First-principles data

When Ga2AlSbAs2 [C2, monoclinic] is calculated with HSE06@PBE, the calculated Eg is 1.22 eV.

As measured, GeSe (Pnma) has a band gap of 1.1 eV (orthorhombic distorted rocksalt). We ran HSE06@PBE on alpha-GeSe [Pnma] and found that its calculated Eg is 1.20 eV.